Computed values

bare W(110), N atom (bonded to 2 C and Zr, and to W of the surface; one of 3 alike) of intact adsorbed Zr(NMe2)4, coverage 0.88 per nm² / r2SCAN ΔSCF on r2SCAN+rVV10 geometries (remark: not checked against measurements; at best metastable, as a reacted form is lower) / N 1s BE shift (adsorbate-free surface WF added, ref. N bonded to 2 C and Zr in TDMAZ gas): 0.71 eV / initial-state part of the N 1s shift (relative to N bonded to 2 C and Zr in gaseous Zr(NMe2)4, after adding the adsorbate-free surface's work function): 2.81 eV / final-state (screening) part of the N 1s shift (relative to N bonded to 2 C and Zr in gaseous Zr(NMe2)4, after adding the adsorbate-free surface's work function): -2.10 eV